N dangling bond (backed by two Ga and one Al) with O in place of the N near the interface of Al2O3 on Al0.25Ga0.75N(0001), 1.3 Å deep in Al0.25Ga0.75N, interface 2, N-face (000-1) Al0.25Ga0.75N/Al2O3; r2SCAN (remark: one site in one model; shallow levels aren't counted); charge state with the lowest formation energy at every Fermi level in the Al0.25Ga0.75N gap: 0.00 e